SiF4 + Si2Cl6 → SiCl3SiF3 + SiCl3F (silylation, gas phase)
functional: ωB97X-D3(BJ)
activation entropy ΔS‡ at 298 K and 1 bar for the singlet pathway from isolated reactants: -169.8 J/(mol K)
ZPE correction to the singlet barrier height measured from the isolated reactants: 1.4 kJ/mol

gas-phase ligand exchange PtH(MeCp)(CH3)2 + BH3 → PtH2(MeCp)(CH3) + BH2CH3
functional: ωB97X-D3(BJ)
activation entropy ΔS‡ at 298 K and 1 bar for the singlet pathway from isolated reactants: -146.8 J/(mol K)
ZPE correction to the singlet barrier height measured from the isolated reactants: 8.8 kJ/mol

gas-phase silylation Cu(hfac)(cod) + SiH4 → Cu(SiH3)(cod) + Hhfac, Hhfac: hexafluoroacetylacetone (enol), cod: 1,5-cyclooctadiene, hfac: hexafluoroacetylacetonate
functional: ωB97X-D3(BJ)
activation entropy ΔS‡ at 298 K and 1 bar for the singlet pathway from isolated reactants: -138.5 J/(mol K)
ZPE correction to the singlet barrier height measured from the isolated reactants: -3.8 kJ/mol

the gas-phase protolysis RhCl3 + CH3SH → Rh(CH3S)Cl2 + HCl
functional: ωB97X-D3(BJ)
remark: a ground state's spin is unsure
standard entropy of activation at 298 K (p° = 1 bar) on the triplet surface with respect to infinitely separated reactants: -157.4 J/(mol K)
zero-point component of ΔH‡ for the S = 1 pathway vs. separated reactants: -3.0 kJ/mol